Simulation summary

Compound	Case	Theory	Remark	Energy barrier for moving the defect-free domain wall over the same wall area [eV]
Be-for-Al substitution at the (21-30) 180° domain wall of wurtzite-structure AlN	IDB*, kink density 1 per 2.5 cells, wall displacement via kink migration, charge -1, wall coverage one defect per 82 Å²	r2SCAN on r2SCAN+rVV10 geometries	not checked against measurements	1.027
Mg-for-Al substitution at the (11-20) 180° domain wall of wurtzite-structure AlN	armchair polarity-inversion boundary, defect charge -1, one per 107 Å² of interface, migration without kinks or bulging	PBEsol on r2SCAN+rVV10 geometries	not checked against measurements	1.873
Pb-site Bi dopant at a head-to-tail 90° domain wall on the (101) plane of tetragonal PbTiO3	charge state +1, defect at fractional coordinates (0, 0, 0) of the nonpolar parent cell, one defect per 89 Å² of domain wall	r2SCAN on r2SCAN+rVV10 geometries	not checked against measurements; a lower bound	0.047
Gd dopant on the Hf site at the 180° (010) domain wall in orthorhombic Pca2_1 Hf0.5Zr0.5O2	tetragonal pattern preserved, polar layers aligned, layered cation ordering alternating along c, charge state -1, defect at (0, 0, 0) in the nonpolar parent cell, one defect per 53 Å² of wall area, wall motion with O remaining inside its cation tetrahedron	LDA on r2SCAN+rVV10 geometries	not checked against measurements	0.080
Sc substituting for Al paired with O substituting for N at the 180° domain wall on (10-10) in wurtzite AlN	IDB* zigzag wall, q = +1, defect sites (0.333, 0.667, 0) and (-0.333, 0.333, 0) in the paraelectric reference cell, 93 Å² of wall per defect, wall kept planar as it moves	PBEsol on r2SCAN+rVV10 geometries	not checked against measurements	2.868
paired Sc_Al and V_N at the 180° DW on (11-20) in wz-AlN	IDB in the armchair configuration, complex in the +1 charge state occupying (0.333, 0.667, 0) and (-0.333, 0.333, 0) of the nonpolar parent structure, one every 107 Å² of wall, wall moves with no bowing or kinks allowed	r2SCAN on r2SCAN+rVV10 geometries	not checked against measurements	2.048
Be in place of Ga at the 180° domain wall on (10-10) in wurtzite GaN	the zigzag inversion boundary IDB*, charge -1, one defect per 99 Å² of wall, wall moving held flat	r2SCAN+rVV10	not checked against measurements	3.439
Y in place of Hf paired with a vacancy of O at the 180° domain wall on (010) in polar orthorhombic (Pca21) HfO2	with the tetragonal pattern kept and the polar layers in register, charge +1, defect at (0, 0, 0) and (-0.25, -0.25, 0.25) of the non-polar parent's cell, 3-fold O site, one defect per 53 Å² of wall, wall moving with oxygen staying in its cation tetrahedron	r2SCAN on r2SCAN+rVV10 geometries	not checked against measurements	0.282
N vacancy at the 180° domain wall on (21-30) in wurtzite AlN	IDB* with kinks every 2½ cells, wall stepping by motion of these kinks, +2% biaxial strain perpendicular to the polar axis, charge state +1, one defect per 82 Å² of wall area	r2SCAN+rVV10	not checked against measurements	0.835
La in place of Zr paired with a vacancy of O at the 180° domain wall on (100) in polar orthorhombic (Pca21) ZrO2	with the tetragonal pattern reversed and the polar layers in register, charge +1, defect at (0, 0, 0) and (0.25, -0.25, 0.25) of the non-polar parent's cell, 3-fold O site, one defect per 51 Å² of wall, wall moving with oxygen crossing the cation plane	PBEsol on r2SCAN+rVV10 geometries	not checked against measurements	0.086
Y dopant on the Zr site at the 180° (010) domain wall in orthorhombic Pca2_1 ZrO2	defect of charge -1 at (0, 0, 0) in paraelectric parent coordinates, one per 54 Å² of Pbca-like wall, tetragonal pattern inverted, polar layers unshifted, oxygen traversing the cation plane as the wall advances	r2SCAN+rVV10	not checked against measurements	0.656
missing O atom at the 180° domain boundary on (100) in tetragonal PbTiO3	biaxially clamped to SrTiO3 along a and b, defect charge state +2, located at (0.5, 0.5, 0) of the paraelectric parent cell, periodic wall area 145 Å² per defect, wall moved without bending	HSE06 on r2SCAN+rVV10 geometries	not checked against measurements; may not be converged with the cell's length	0.934